orthorhombic NiGe (Pnma), (110) facet, 5.8 Å thick film by r²SCAN (remark: doubtful: it includes the strain energy of another functional's geometry) -> specific surface energy 1.64 J/m^2